First-principles data

We ran r2SCAN+U on InWO2 (space group C2/m) and found that its field gradient Vzz (In) is -6.81 ×10²¹ V/m², its field gradient's asymmetry (In) is 0.42, its quadrupole coupling size (In) is 127 MHz, its highest NQR line (In) is 20.9 MHz, its field gradient Vzz (W) is 10.3 ×10²¹ V/m² and its field gradient's asymmetry (W) is 0.65.
When GdTa3O9 (space group P2_1/m) is calculated with r²SCAN, the largest spin moment within a sphere is 6.89 μB.